Calculated properties

1. P-doped CdTe (F-43m, 2.3×10²⁰ cm⁻³, 1.56% of Te sites substituted), periodic array of neutral dopants, at the undoped r2SCAN+rVV10 lattice, no spin-orbit coupling: LAK on r2SCAN geometries (remark: not checked against measurements) doping-induced valence band edge shift (aligned at the host cores) 0.033 eV, remaining spectral weight at the top of the valence band 96 %, P character of the VBM 3.0 %, doping-induced conduction band edge shift (aligned at the host cores) 0.012 eV, band-unfolding weight of the CBM state 100 %, P contribution to the conduction band minimum 0.7 %
2. AlAs (F-43m) with Te on 1.56% of the As sites (3.4×10²⁰ cm⁻³), periodic array of neutral dopants, at the undoped r2SCAN lattice, no spin-orbit coupling: HSE06 on r2SCAN geometries (remark: not checked against measurements) doping-induced valence band edge shift (aligned at the host cores) -0.022 eV, remaining spectral weight at the top of the valence band 99 %, Te character of the VBM 1.0 %, doping-induced conduction band edge shift (aligned at the host cores) -0.046 eV, band-unfolding weight of the CBM state 99 %, Te contribution to the conduction band minimum 1.6 %
3. C-doped InSb (F-43m, 4.5×10²⁰ cm⁻³, 3.12% of Sb sites substituted), periodic array of neutral dopants, at the undoped r2SCAN+rVV10 lattice, no spin-orbit coupling: r²SCAN (remark: not checked against measurements; the doped cell's gap is inverted) doping-induced valence band edge shift (aligned at the host cores) 0.010 eV, remaining spectral weight at the top of the valence band 96 %, C character of the VBM 1.2 %, doping-induced conduction band edge shift (aligned at the host cores) -0.218 eV, band-unfolding weight of the CBM state 84 %, C contribution to the conduction band minimum 2.8 %
4. InN in the P63mc structure containing 8.9×10²⁰ tellurium impurities per cubic centimeter on 2.78% of the nitrogen lattice positions, periodic array of neutral dopants, at the undoped r2SCAN lattice, no spin-orbit coupling: HSE06 on r2SCAN geometries (remark: not checked against measurements) doping-induced valence band edge shift (aligned at the host cores) 0.023 eV, remaining spectral weight at the top of the valence band 88 %, Te character of the VBM 8.7 %, doping-induced conduction band edge shift (aligned at the host cores) -0.074 eV, band-unfolding weight of the CBM state 96 %, Te contribution to the conduction band minimum 1.1 %
5. cubic ZnS (F-43m) with Al on 3.12% of the Zn sites (8.0×10²⁰ cm⁻³), periodic array of neutral dopants, at the undoped r2SCAN lattice, no spin-orbit coupling: LAK on r2SCAN geometries (remark: not checked against measurements) doping-induced valence band edge shift (aligned at the host cores) -0.069 eV, remaining spectral weight at the top of the valence band 97 %, Al character of the VBM 0.1 %, doping-induced conduction band edge shift (aligned at the host cores) -0.052 eV, band-unfolding weight of the CBM state 99 %, Al contribution to the conduction band minimum 1.8 %
6. Ti-substituted Ge (Fd-3m, dopant site fraction 3.12%, dopant density 1.4×10²¹ cm⁻³), periodic array of neutral dopants, at the undoped r2SCAN lattice, no spin-orbit coupling, conduction band edge taken at L: LAK on r2SCAN geometries (remark: not checked against measurements) doping-induced valence band edge shift (aligned at the host cores) -0.277 eV, remaining spectral weight at the top of the valence band 79 %, Ti character of the VBM 16 %, doping-induced conduction band edge shift (aligned at the host cores) 0.090 eV, band-unfolding weight of the CBM state 74 %, Ti contribution to the conduction band minimum 3.5 %
7. AlSb (F-43m) with Ge on 3.12% of the Sb sites (5.4×10²⁰ cm⁻³), periodic array of neutral dopants, at the undoped r2SCAN+rVV10 lattice, no spin-orbit coupling: TASK on r2SCAN geometries (remark: not checked against measurements) doping-induced valence band edge shift (aligned at the host cores) 0.085 eV, remaining spectral weight at the top of the valence band 99 %, Ge character of the VBM 3.8 %, doping-induced conduction band edge shift (aligned at the host cores) 0.048 eV, band-unfolding weight of the CBM state 100 %, Ge contribution to the conduction band minimum 0.7 %
8. Ge-doped GaSb (F-43m, 6.25% of Sb sites substituted, 1.1×10²¹ cm⁻³), periodic array of neutral dopants, at the undoped r2SCAN+rVV10 lattice, no spin-orbit coupling: HSE06 on r2SCAN geometries (remark: not checked against measurements) doping-induced valence band edge shift (aligned at the host cores) 0.119 eV, remaining spectral weight at the top of the valence band 99 %, Ge character of the VBM 4.0 %, doping-induced conduction band edge shift (aligned at the host cores) 0.026 eV, band-unfolding weight of the CBM state 99 %, Ge contribution to the conduction band minimum 3.3 %